First-principles data

Within EAM (force field), Pd2 Pt1 Ti1 (space group Cmcm, orthorhombic) is found to have a lowest optical phonon at the zone centre (negative if imaginary) of 66.27 cm⁻¹. Within DFT-r2SCAN, Al3 Pd1 Sr1 (space group I4mm, tetragonal) (+2.25% shear strain between [001] and [110]) is found to have a lowest optical phonon at the zone centre (negative if imaginary) of 105.5 cm⁻¹. Within PET-MAD-S 1.6 (machine-learned potential), Ti2MoB2 (space group P4/mbm) is found to have a lowest optical phonon at the zone centre (negative if imaginary) of 185.1 cm⁻¹. Within DFT-PBEsol, Ga1 Mg4 Nb1 O8 (space group F-43m, cubic) is found to have a lowest optical phonon at the zone centre (negative if imaginary) of 154.5 cm⁻¹, a mean electronic relative permittivity of 3.620, a mean lattice thermal conductivity at 300 K of 13.99 W/(m K), a mean lattice thermal conductivity at 300 K with a single isotope of each element of 14.12 W/(m K), a long-wavelength refractive index (mean over directions) of 1.903 and a birefringence (extraordinary less ordinary index) of 0.000. Pd3 V1 (space group Pm-3m, cubic) was studied in optB88-vdW, where its lowest optical phonon at the zone centre (negative if imaginary) equals 128.8 cm⁻¹. Within DFT-HSE06, Ni3Ag2Bi (space group P-6m2) (on the lattice of Ni3In2Bi) is found to have a lowest optical phonon at the zone centre (negative if imaginary) of 26.48 cm⁻¹. TiAs2S6 (space group R3) (-1.5% biaxial strain in the (0001) plane) was studied in r²SCAN+D3(BJ), where its lowest optical phonon at the zone centre (negative if imaginary) equals 100.2 cm⁻¹. Al2SnS (space group I-42d) was studied in DFT-r2SCAN, where its lowest optical phonon at the zone centre (negative if imaginary) equals 75.48 cm⁻¹, its mean lattice thermal conductivity at 300 K equals 10.28 W/(m K), its lattice thermal conductivity across the c axis at 300 K equals 10.43 W/(m K), its lattice thermal conductivity along the c axis at 300 K equals 9.970 W/(m K) and its mean lattice thermal conductivity at 300 K with a single isotope of each element equals 10.75 W/(m K). Within DFT-r2SCAN, Hf1 O4 Zr1 (space group Pmn2_1, orthorhombic) (+3% uniaxial strain along [100]) is found to have a lowest optical phonon at the zone centre (negative if imaginary) of 79.90 cm⁻¹, a mean electronic relative permittivity of 5.521 and a long-wavelength refractive index (mean over directions) of 2.350. Within PET-OMat-S (machine-learned potential), PdPt5Ag2 (space group Immm) (-1.6% uniaxial strain along [001]) is found to have a lowest optical phonon at the zone centre (negative if imaginary) of 75.71 cm⁻¹. Within DFT-r2SCAN, La1 O6 Ra2 Sb1 (space group R-3, rhombohedral) (-1.5% uniaxial strain along [11-20]) (remark: doubtful) is found to have a lowest optical phonon at the zone centre (negative if imaginary) of 23.84 cm⁻¹, a mean electronic relative permittivity of 4.064 and a long-wavelength refractive index (mean over directions) of 2.016. Cl2 Mn1 O2 Pb2 (space group I4/mmm, tetragonal) was studied in r²SCAN+rVV10, where its lowest optical phonon at the zone centre (negative if imaginary) equals 40.98 cm⁻¹. La2Cd4Zn2GaSn (space group C222) (on the lattice of La2Au4Zn2GaSn) was studied in PET-MAD-S 1.6 (machine-learned potential) (remark: doubtful: it relaxed to a cell whose proportions differ from the given one's by over 8%), where its lowest optical phonon at the zone centre (negative if imaginary) equals -27.85 cm⁻¹. Ge2 Sr1 Te3 (space group P-3m1, trigonal) was studied in DFT-r2SCAN, where its lowest optical phonon at the zone centre (negative if imaginary) equals -64.62 cm⁻¹. Within DFT-r2SCAN, Al2 Co2 Si1 (space group P-3m1, trigonal) (+2% uniaxial strain along [0001]) is found to have a lowest optical phonon at the zone centre (negative if imaginary) of 225.8 cm⁻¹. Cu2 Ir1 Ti1 (space group P4/nmm, tetragonal) was studied in MACE-MPA-0 (machine-learned potential), where its lowest optical phonon at the zone centre (negative if imaginary) equals 63.41 cm⁻¹.